Calculated properties

formula, symmetry, functional, remark, top optical phonon [cm-1]
Hg₅CsCl₁₁, "C2/m, no. 12", r2SCAN+rVV10, without LO-TO splitting, 350